DFT results

formula; space group; functional; lowest optical phonon at the zone centre (negative if imaginary) [cm⁻¹]
HfTiN2; Pmmn; PET-OMAD-S (machine-learned potential); 131.1
perovskite MgGeO3; Pnma; rigid-ion Morse (force field); 129.7